First-principles data

When a substitutional O impurity at the N site (next to 2 Nb and 4 Ti) in Nb₂Ti₃C₂N₃ [I4/mmm] (1 in 15) is calculated with HISS, the mean density of states in a window of roughly ±0.4 eV centred on E_F is 0.278 states/eV per atom. We ran optB86b-vdW on a neutral vacant Ti site (site 4 of 4) in ordered Hf₀.₅Ti₄.₅Ge₃ [P312] (32-atom cell) and found that its mean density of states in a window of roughly ±0.4 eV centred on E_F is 0.800 states/eV per atom. When Sc3P [Pnma] is calculated with rev-vdW-DF2, the mean density of states in a window of roughly ±0.4 eV centred on E_F is 1.098 states/eV per atom. When a neutral B antisite on the As site in Nb₅B₂As [Fmmm] (32-atom cell) is calculated with HSE, the mean density of states in a window of roughly ±0.4 eV centred on E_F is 0.227 states/eV per atom. We ran optB88-vdW on PtRh₂ [P3̄m1] and found that its mean density of states in a window of roughly ±0.4 eV centred on E_F is 1.553 states/eV per atom. We ran HSE on a neutral vacant In site in InAgAuPd [P4₂/mmc] (32-atom cell) and found that its mean density of states in a window of roughly ±0.4 eV centred on E_F is 0.285 states/eV per atom. When NbSe (niobium monoselenide) [P6̄m2] is calculated with r²SCAN, the mean density of states in a window of roughly ±0.4 eV centred on E_F is 0.646 states/eV per atom, the G_VRH is 86.79 GPa, the modulus of elasticity (Hill average) is 220.2 GPa, the elastic modulus C11 is 238.7 GPa, the elastic modulus C12 is 95.32 GPa and the elastic modulus C13 is 114.5 GPa. We ran HSE on a substitutional vanadium impurity at the Au site in A15 AuTa₃ (6.25% V) and found that its mean density of states in a window of roughly ±0.4 eV centred on E_F is 0.785 states/eV per atom. We ran MS-PBEl on a substitutional In impurity at the Si site (4-fold site) in AlRh₄Ca₂Si₃ [C222] (1 in 9) and found that its mean density of states in a window of roughly ±0.4 eV centred on E_F is 0.410 states/eV per atom. We ran HSE on In₉Ir₂Sr [P6/mmm] and found that its mean density of states in a window of roughly ±0.4 eV centred on E_F is 0.207 states/eV per atom. We ran rev-vdW-DF2 on Al₄Pt₃Sr₂Ge [P4̄m2] and found that its mean density of states in a window of roughly ±0.4 eV centred on E_F is 0.491 states/eV per atom. We ran r2SCAN+rVV10 on a substitutional Si impurity at the Mn site in Cu3Au-type Pt₃Mn (1 in 8) and found that its mean density of states in a window of roughly ±0.4 eV centred on E_F is 0.660 states/eV per atom, its spin polarization near the Fermi level is 15.33 %, its total magnetization of the cell is 31.51 μB and its largest single-site spin moment (m_max) is 4.110 μB. We ran GGA-PBEsol on a substitutional In impurity at the Pd site (site 2 of 4) in Zn₂Pd₉Hf [P4/mmm] (1 in 36) and found that its mean density of states in a window of roughly ±0.4 eV centred on E_F is 0.730 states/eV per atom. When Ga₂TiMg [P4/mmm] is calculated with r²SCAN, the mean density of states in a window of roughly ±0.4 eV centred on E_F is 0.386 states/eV per atom. When a neutral vacant Sn site in SnIrCa [P31m] (27-atom cell) is calculated with AM05, the mean density of states in a window of roughly ±0.4 eV centred on E_F is 0.475 states/eV per atom. We ran r2SCAN+SOC on a substitutional Ga impurity at the Zn site in Bi₄ZnMgCa₂ [C2] (1 in 4) and found that its mean density of states in a window of roughly ±0.4 eV centred on E_F is 0.245 states/eV per atom. When SnGeSi₇C₃ [Cm] is calculated with r2SCAN-L, the mean density of states in a window of roughly ±0.4 eV centred on E_F is 0.167 states/eV per atom. When VHfSi [Fmmm] is calculated with GGA-PBEsol (remark: doubtful: it relaxed to a cell whose proportions differ from the given one's by over 8%), the mean density of states in a window of roughly ±0.4 eV centred on E_F is 0.581 states/eV per atom. When a substitutional Cd impurity at the Al site in Al₈Cu₃Ru [Pm3̄m] (1 in 32) is calculated with HSE, the mean density of states in a window of roughly ±0.4 eV centred on E_F is 0.316 states/eV per atom. When 2H-NbSe2 [P63/mmc] is calculated with v2-sregTM, the mean density of states in a window of roughly ±0.4 eV centred on E_F is 0.729 states/eV per atom. We ran GGA-PBEsol on a substitutional Sb impurity at the As site in InTa₄C₂As [P6̄m2] (1 in 4) and found that its mean density of states in a window of roughly ±0.4 eV centred on E_F is 0.380 states/eV per atom. We ran HSE on Al₂Zn₂Sm [I4/mmm] (remark: not the ground state) and found that its mean density of states in a window of roughly ±0.4 eV centred on E_F is 0.536 states/eV per atom, its spin polarization near the Fermi level is 42.96 % and its largest single-site spin moment (m_max) is 5.796 μB. We ran SOGGA11 on Pt substituting for Ni (12-fold site) in ZrNi5Si [P4/mmm] (1 in 20) and found that its mean density of states in a window of roughly ±0.4 eV centred on E_F is 0.380 states/eV per atom. We ran HSE on O substituting for N (next to 3 Hf, 1 Sc and 2 Zr) in ScHf2ZrN4 [P2/m] (1 in 16) and found that its mean density of states in a window of roughly ±0.4 eV centred on E_F is 0.234 states/eV per atom.